When [Cu(C3H2O4)(H2O)3](aq) (square pyramidal, doublet, ligand bound by 2 carboxyl O; ligand, in any protonation state: malonate) is calculated with B3LYP-D4/C-PCM with no outer waters, the bond distance d(O–H) for the H with the most positive atomic charge is 0.972 angstrom, the zero-point energy is 336.3 kJ mol⁻¹ and the co-ordination number of the copper centre is 5.
We ran LAK + Boltzmann transport on bcc-Mo(111) + 1 Cl adatom/cell (lateral cell area of 155 Å²) (remark: the same calculation in r2SCAN missed its lab check) and found that its fraction of drift momentum lost in surface scattering, 1 - p (0 if specular) is 0.957, its thickness-normalised excess resistivity Δρ·d for one surface of a thick film is 11.37 μΩ cm nm, its diffuse-scattering cross-section of a single defect is 1.3 Å² and its excess ρ·t over the clean surface for a normalized defect density of 1 nm⁻² is 0.15 μΩ cm nm.
When the γ-line for a rigid shift of 1/3[-12-10] on the (10-10) plane of aluminum nitride (AlN) (#186) (for the 1.79 Å interplanar gap, with 2×10²⁰ conduction electrons per cubic centimetre) is calculated with PBEsol on r²SCAN geometries (remark: not checked against measurements), the γ_us (normal relaxation only) is 2442 mJ/m².
When a Zn atom (bonded to 4 O at 1.90 to 2.17 Å) in amorphous In-Ga-Zn oxide (In:Ga:Zn = 1:3:2) (defect-free, quenched sample 3) is calculated with LAK on r²SCAN geometries (remark: such values missed their lab check; a learned potential made the glass; the sign means little, as η is near 1), the ⁶⁷Zn quadrupole coupling C_Q (eQV_zz/h) is 24.0 MHz.
We ran a collision-limit estimate on r²SCAN-D4//PBE0-D3(BJ) on the gas-phase reaction CH2Cl2 → CHCl2 + H (remark: not checked against measurements) and found that its upper-bound log10 k(p→∞) at 200 °C, with k in s⁻¹ is -24.5, its upper-bound log10 k(p→∞) at 300 °C, with k in s⁻¹ is -17.2 and its upper-bound log10 k(p→∞) at 400 °C, with k in s⁻¹ is -12.1.
When a shorted capacitor of polar (Pca21) ZrO2 (001) between LaO-ended LaNiO3(001) electrodes (8 cation planes thick, cubic perovskite LaNiO3 strained to fit the film, abrupt single-domain model, polarization counted from cubic fluorite) is calculated with PBEsol on r²SCAN+rVV10 geometries (remark: the same calculation in HSE06 missed its lab check; the electrode is strained by up to 5.7%; an electrode reconstructed), the electron Schottky barrier height with polarization pointing away from the interface is 2.46 eV, the φ_Bn at the interface where P points from the film into the electrode is 2.18 eV, the φ_Bp at the interface where P points from the electrode into the film is 1.34 eV and the hole injection barrier at the electrode to which the polarization points is 1.62 eV.
We ran ωB97M-V/SMD//B3LYP-D4 on the first transition state in the aqueous cleavage of the Si-N bond of Si(NHSiH3)(OSiH3)(OH)-NHSiH3 (a cluster model of silicon oxynitride) by HF2⁻ (3 further explicit waters, etchant at 1 mol/L, associative path; at this point: Si-F forms) and found that its Wiberg bond index of the Si–N bond to the leaving group is 0.78, its IAO-derived charge of the silicon center is 1.81 e, its IAO partial charge of the leaving nitrogen atom is -1.18 e and its Si-F WBO (bond being formed) is 0.18.
When a free pair of neutral neon and chlorine atoms (lowest electronic state found, classical scattering, repulsive part of the potential, vs. center-of-mass energy) is calculated with scalar-relativistic LDA (remark: not checked against measurements), the elastic momentum-transfer cross section Q_m at 100 eV is 2.28 Å², the elastic momentum-transfer cross section Q_m at 300 eV is 1.30 Å², the elastic momentum-transfer cross section Q_m at 1000 eV is 0.597 Å² and the elastic momentum-transfer cross section Q_m at 3000 eV is 0.237 Å².
When an O vacancy with added 2 F near the interface of orthorhombic Hf0.5Zr0.5O2(100) on amorphous SiO2 (offset 0.3 Å from interface no. 1 toward the interior of the orthorhombic Hf0.5Zr0.5O2) is calculated with r²SCAN (remark: one site in one model; the defect moves or rebonds away from this site; not checked against measurements), the binding energy (positive if bound) relative to 2 separate atoms of interstitial F 5.9 Å into the amorphous SiO2 (Fermi level at the VBM of orthorhombic Hf0.5Zr0.5O2) is 2.19 eV.
When a free pair of neutral helium and manganese atoms (lowest electronic state found, classical scattering, repulsive part of the potential, vs. center-of-mass energy) is calculated with scalar-relativistic ωB97M-V (remark: not checked against measurements), the elastic momentum-transfer cross section Q_m at 100 eV is 1.19 Å², the elastic momentum-transfer cross section Q_m at 300 eV is 0.563 Å², the elastic momentum-transfer cross section Q_m at 1000 eV is 0.221 Å² and the elastic momentum-transfer cross section Q_m at 3000 eV is 0.0742 Å².
We ran LDA on wurtzite AlN containing 33.3 at.% lutetium relative to total cations (single-domain (0001) epitaxial film, -2% biaxial strain, alloy modeled by one Al32Lu16N48 SQS) (remark: not checked against measurements) and found that its piezoelectric tensor component e33 is 1.71 C/m2, its piezoelectric tensor component e31 is -0.76 C/m2, its piezoelectric tensor component e15 is -0.49 C/m2 and its clamped-film piezoelectric coefficient e31,f is -1.66 C/m2.
When the reaction AlH2(iPr-amd)* → AlH2* + iPr-amd* on Al/Co-terminated CoAl(110) (iPr-amd: N,N'-diisopropylacetamidinate) is calculated with harmonic transition-state theory on optB88-vdW//rev-vdW-DF2 (remark: the same calculation in rev-vdW-DF2 missed its lab check on barriers; only an estimate, as no saddle converged; further bonds break past the saddle), the log₁₀ of the forward rate constant k_f (s⁻¹) at 200 °C is -22.7, the log₁₀ of the forward rate constant k_f (s⁻¹) at 300 °C is -16.4, the log₁₀ of the forward rate constant k_f (s⁻¹) at 400 °C is -12.0, the log₁₀(k_−1/s⁻¹), reverse step, per site with θ = 1 for each reacting adsorbate, T = 300 °C is -3.4 and the log10 of the reactive sticking coefficient at 300 °C is -1.4.